DFT results

formula & symmetry & system & functional & remark & surface energy [J m-2] \\
\hline
Li2N5Ta3 (110) & C2/m, no. 12 & 7.7 Å thin film & DFT-r2SCAN & - & 1.45 \\
ordered Mg0.5Zn1.5Rh (010) & P2_1/m, no. 11 & 6.0 Å thin film & SevenNet-0 (machine-learned potential) & - & 1.35 \\
CGe3Si4 (11-20) & P3m1, no. 156 & 3.7 Å thin film & DFT-PBEsol & - & 0.62 \\
YRh2B2C & I4/mmm & (100) surface, 7.5 Å film & DFT-PBEsol & - & 2.13 \\
Fe4Pt2Pd2Ni & C2/m & (100) surface, 16.1 Å film & DFT-PBEsol & - & 2.25 \\
Cl4Sr (100) & P-1, no. 2 & 10.2 Å thin film & MACE-MPA-0 (machine-learned potential) & - & 0.08 \\
Ni2CuAl5 & R3m & (11-20) surface, 5.6 Å film & DFT-HSE06 & doubtful: it includes the strain energy of another functional's geometry & 1.34 \\
Nb5SiAs2 & I4/mcm & (100) surface, 10.0 Å film & optB88-vdW & doubtful: it includes the strain energy of another functional's geometry & 1.98 \\
BiCu2Sc2 (101) & P4/mbm, no. 127 & 10.0 Å thin film & DFT-r2SCAN & - & 1.26 \\
PbSnO3 & C2/m & (100) surface, 6.3 Å film & DFT (LDA) & doubtful: it includes the strain energy of another functional's geometry & 0.41 \\
Al3CoCuRh (010) & Amm2, no. 38 & 8.3 Å thin film & MS-B86bl & doubtful: it includes the strain energy of another functional's geometry & 1.63 \\
CoSiSr (100) & P4/nmm, no. 129 & 5.8 Å thin film & mBEEF & doubtful: it includes the strain energy of another functional's geometry & 1.13 \\
rutile vanadium dioxide (110) & P4_2/mnm, no. 136 & 12.8 Å thin film & rMS-RPBEl & doubtful: it includes the strain energy of another functional's geometry & 0.10 \\
Ca2LaIr & Pnma & (100) surface, 11.3 Å film & DFT-PBEsol & - & 0.92 \\
ordered CdS0.8Se0.2 (11-20) & R-3m, no. 166 & 5.8 Å thin film & r2SCAN+D4 & - & 0.98 \\
Pt4Sn (101) & I4/m, no. 87 & 10.2 Å thin film & DFT-HSE06 & doubtful: it includes the strain energy of another functional's geometry & 1.71 \\
Sc2PBi & R3m & (11-20) surface, 5.6 Å film & DFT-r2SCAN & - & 1.15 \\
AlMo (001) & Fd-3m, no. 227 & 6.2 Å thin film & DFT-HSE06 & doubtful: it includes the strain energy of another functional's geometry & 2.46 \\
AsP5Y6 (010) & C2/m, no. 12 & 17.9 Å thin film & r2SCAN+SOC & doubtful: it includes the strain energy of another functional's geometry & 1.64 \\
GaMnRh2 (110) & Fm-3m, no. 225 & 6.3 Å thin film & DFT (LDA) & doubtful: it includes the strain energy of another functional's geometry & 2.41 \\
FeGeHf (100) & I4/mmm, no. 139 & 3.7 Å thin film & PET-OMat-S (machine-learned potential) & - & 1.89 \\
Se2Y3 (10-11) & R-3c, no. 167 & 11.3 Å thin film & PET-OMat-S (machine-learned potential) & - & 0.68 \\
LaYS3 & P21/m & (100) surface, 15.6 Å film & PET-OMAD-S (machine-learned potential) & - & 0.47 \\
Cs3F6Ir (010) & C2/m, no. 12 & 6.4 Å thin film & DFT-HSE06 & - & 0.20 \\